rev-vdW-DF2//r2SCAN+rVV10 predicts that the reaction SiH2Cl2(g) → SiH2Cl* + Cl* (dissociative adsorption; SiH2Cl goes to the Ge atom and Cl to the Ga atom) at the two atoms of one dimer (bare Ge and bare Ga) on Ge(001)-(2×1):H surface, apart from the reacting sites (2.56 nm² cell) (remark: not checked against measurements) has an adsorption energy before reaction (negative if bound) of -0.43 eV and a reaction energy (from the separated reactants to the product) of -1.16 eV.

DFT (r2SCAN) predicts that a C atom occupying an O lattice site in monoclinic zirconium oxide [P21/c] (on the O site with 3 Zr neighbours at a mean 2.09 Å, net spin 1 μB at charge +3 and 2 μB at charge +2) (remark: it has rearranged away from the named sites; one charge is never the lowest (negative U); the spin is unsure; this method missed its lab check) has a transition level above valence band (+3/+2) of 2.26 eV and a transition level below conduction band (+3/+2) of 1.89 eV.

DFT (r2SCAN) predicts that an In atom (bonded to 6 O; 3.57 Å from the defect) at an O vacancy holding one H (charge +1; as H on metal; the missing O was bonded to 2 Ga; nearest metals Ga at 1.8 Å, Ga at 2.0 Å, Ga at 2.7 Å, In at 3.3 Å and In at 3.6 Å) in amorphous In-Ga-O with In:Ga = 1:2 (remark: such values missed their lab check, which had only other elements; a learned potential made the glass) has a quadrupole coupling C_Q of ¹¹⁵In of 224 MHz and a field-gradient asymmetry η of 0.28.

r2SCAN+rVV10 predicts that a gain peak (mostly the O-H stretch of hydrogen-bonded OH bonded to Si) in the infrared difference spectrum (after less before, reacting groups only, field normal to the surface, 20 cm-1 line width) of the step O-H* + HfCp(NMe2)3 → O-Hf(NMe2)3* + CpH on Q³ α-cristobalite SiO2(101) surface (4.9 SiOH nm⁻²) (1.6 nm² cell) (remark: such values missed their lab check in r2SCAN+rVV10; the product may have lower forms) has a harmonic wavenumber of 2592 cm-1.

DFT (r2SCAN) predicts that zinc telluride [F-43m] (in shear on (111) along [1-10], other stresses relaxed) has a stiffness of the softest long-wavelength acoustic wave (at 35% shear strain) of 2.5 GPa.

hybrid DFT (HSE06) gives near-interfacial O_i defect in an a-HfO2/a-InGaZn4O7 stack (1.0 Å into the amorphous InGaZn4O7 from interface 2, bonded to 2 O at charge +2, bonded to 2 Hf + 1 Zn at charge -2) (remark: one site in one model; the defect moves or rebonds away from this site; this method missed its lab check; includes rebonding) a mass-weighted displacement ΔQ between the charge states (+2/0) of 22.5 amu^½ Å.

DFT (r2SCAN) predicts that an extra O atom in amorphous W50Si20N30 (in one cell, at the highest saddle of the easiest endless path, with nearby atoms W 1.90, W 2.00, W 2.08 Å away) (remark: a learned potential made the glass) has a Bader charge of O of -1.18 e, a rough partial volume of O of 11.3 Å³ and a largest displacement of a host atom (one of Si) of 0.95 Å.

harmonic transition-state theory on RPBE//rev-vdW-DF2 predicts that the reaction CoCp(CO)* → Co(Cp)* + CO* on Co(0001) has a log10 of the forward rate constant in s⁻¹ (200 °C) of 10.1, a log10 of the forward rate constant in s⁻¹ (300 °C) of 10.6, a log10 of the forward rate constant in s⁻¹ (400 °C) of 11.0 and a log10 of the backward rate constant in s⁻¹ (300 °C, per site at unit coverages) of 9.6.

BEEF-vdW on rev-vdW-DF2 geometries predicts that an ordered monolayer of the thiol C12H23F3S (R-SH → RS* + ½ H2, R = 12,12,12-trifluorododecyl) on bare NiAl(110) (2.89 molecules per nm², 1 per cell) (remark: not checked against measurements) has a reaction energy per molecule (from the uncoated surface and the gas, negative if favourable) of -1.63 eV and a work function of the uncoated surface of 4.91 eV.

DFT (PBEsol) gives monoclinic-phase ZrO2 (P21/c) with 1.56% of anion sites occupied by N and 1.56% by Cl (stress-free, Zr32O62NCl cell) (remark: not checked against measurements) an energy relative to the polar Pca21 phase of -55.2 meV per formula unit.

harmonic transition-state theory on optB88-vdW//rev-vdW-DF2 predicts that PFO(ads) → PF(ads) + O(ads) on the Pt(111) surface (remark: the same calculation in rev-vdW-DF2 missed its lab check on barriers) has a log10 of the forward rate constant in s⁻¹ (200 °C) of -7.9, a log10 of the forward rate constant in s⁻¹ (300 °C) of -4.3, a log10 of the forward rate constant in s⁻¹ (400 °C) of -1.7 and a log10 of the backward rate constant in s⁻¹ (300 °C, per site at unit coverages) of 2.5.

r2SCAN-D4//ωB97X-D3(BJ) gives the reactant-side complex (gas-phase protolysis, Ti(CH3)Cl3 + H2O2 → Ti(CH3)(OOH)Cl2 + HCl) (singlet) (remark: not checked against measurements) an enthalpy at 298 K relative to the separated reactants of -40.7 kJ/mol.

r2SCAN ΔSCF predicts that a Hf atom (bonded to 5 O at 2.01 to 2.43 Å and 2 N at 2.12 to 2.50 Å; bonded to the added N; 2.6 Å into the amorphous HfO2 from the electrode's outer plane) at interstitial N (2.2 Å into the amorphous HfO2 from the electrode's outer plane) in a stack of amorphous HfO2 sandwiched between TiN(001) electrodes (remark: atoms' shifts narrowly missed their lab check; one small model of the interface; the stack has a lower, rebuilt form; includes a wider rearrangement of the stack; without the defect, a final state screened by an electron from the metal, up to 1 eV under the poorly screened one; the frozen core made Hf's shifts 21% too large in test molecules) has a core-level Hf 4f binding-energy shift (relative to the same atom without the defect) of 0.06 eV.

r2SCAN with HSE06 band edges gives a Li atom occupying an Al lattice site in ordered Ga0.25Al0.75P [P-43m] (an ordered alloy, in the growth that favours it most, with chemical potentials relative to the elements of -1.19 eV for Li and -1.38 eV for Al) (remark: an unsure finite-size correction; not checked against measurements) a formation energy with Fermi level at valence band top (charge +4) of 2.01 eV.

hybrid DFT (HSE06) gives a N vacancy next to an O atom occupying a N lattice site in β-silicon nitride (on the N site with 3 Si neighbours at a mean 1.73 Å and the N site with 3 Si neighbours at a mean 1.74 Å, net spin 0 μB at charge -2 and 1 μB at charge -3) (remark: such values missed their lab check) an emission width at 0 K (hole capture at charge -3) of 0.55 eV.

BEEF-vdW on rescaled rev-vdW-DF2 geometries predicts that inward diffusion of P at the Si-terminated C49-TiSi2(021) surface (axes a < c < b, 1.2 P atoms/nm², from its most stable site on the surface to that up to 2.37 Å deep) (remark: not checked against measurements; the real surface would probably be partly covered by its own adatoms; the saddle leads to a state with a displaced host atom) has an overall barrier (without zero-point energy) of 3.83 eV.

DFT (r2SCAN) predicts that an excess V atom in non-crystalline Ti38B25N37 (relaxed from the largest voids, mean over sites) (remark: this method missed its lab check; a learned potential made the glass; the glass settled further at some sites; single hops understate the barrier to diffusion) has a barrier of the easiest single hop of 2.06 eV and a solution energy at the easiest hop's saddle (against bulk V) of 1.34 eV.

HSE06-D3(BJ)//r2SCAN+rVV10 predicts that the etch step (*Si)3CH + OH(g) → (*Si)3C• + H2O(g) (OH• taking H) on 4H-SiC(000-1) with one H on each top C atom (0.98 nm² cell) (remark: this method missed its lab check on barriers; no saddle was found; on the hexagonally stacked one of this polytype's two terraces; semilocal DFT tends to lower or remove radicals' barriers) has an overall barrier (largest rise from any state to a later one, desorption included) of 0.31 eV.

RPBE on rescaled r2SCAN geometries gives Cl interstitial migration in tungsten disilicide [I4/mmm] (remark: not checked against measurements) a migration barrier for diffusion within the (001) plane (without zero-point energy) of 1.61 eV and a migration barrier for diffusion within the (001) plane (with zero-point energy from r2SCAN) of 1.59 eV.

r2SCAN with half a core hole gives an O atom (of a hydroxyl; neighbours Ga at 1.89 Å (which has 5 O), Zn at 1.93 Å (4 O); H at 0.995 Å; 0.99 Å from the defect) at interstitial H (charge +1; as a hydroxyl; nearest metals Ga at 2.3 Å, Zn at 2.4 Å, Ga at 2.8 Å, In at 3.1 Å and Zn at 3.2 Å) in amorphous In-Ga-Zn oxide (In:Ga:Zn = 4:2:3) (1 eV broadening, energy scale calibrated to ZnO's measured peak) (remark: such values missed their lab check; a learned potential made the glass) an onset of the O K-edge absorption (where the cross-section reaches 0.25 Mb) of 534.17 eV, a centroid of the O K-edge absorption (over 528 to 548 eV) of 540.20 eV and a peak energy of the O K-edge absorption (the only peak) of 539.8 eV.

ωB97M-V//ωB97X-D3(BJ) predicts that gaseous W(CO)5(PMe3) (name: pentacarbonyl(trimethylphosphine)tungsten) (remark: more diffuse functions might bind the anion more) has a C 2p share of the extra electron's orbital in the relaxed anion of 57 %, a O 2p share of the extra electron's orbital in the relaxed anion of 24 %, a P 3s share of the extra electron's orbital in the relaxed anion of 6 %, a share of the extra electron's orbital in the relaxed anion that lies outside the free atoms' occupied shells of 9 % and a root-mean-square radius of the extra electron's orbital in the relaxed anion of 3.0 Å.

hybrid DFT (HSE06) predicts that a Ti atom occupying an Al lattice site in wurtzite aluminum nitride [P63mc] (charge 0, spin 1/2, about Cs symmetry, nucleus: Al with 4 N at 1.87 to 1.90 Å, 3.13 Å from the atom with the most spin, mean of 2 alike) (remark: the sign means little, as η is near 1) has a quadrupole coupling eQVzz/h of ²⁷Al of -1.71 MHz and a field-gradient asymmetry η of 0.93.

DFT (r2SCAN) predicts that H in an interstitial position next to a Sn atom occupying a Hf lattice site in baddeleyite-type hafnium dioxide (net spin 0 μB at charge -1 and 1 μB at charge -2, in a metastable form at charge -1) (remark: one charge is never the lowest (negative U); the pair isn't bound at some charges; such energies were too low in their lab check) has a vertical photoionization energy (electron release from charge -2) of 1.69 eV.

DFT (r2SCAN) gives W replacing Zn, plus added H, near the interface of an amorphous Al2O3 layer on amorphous InGaZn4O7 (6.9 Å into the amorphous InGaZn4O7 from interface 1) (remark: one site in one model; shallow levels aren't counted) a stable charge across the gap of amorphous InGaZn4O7 of 5 e.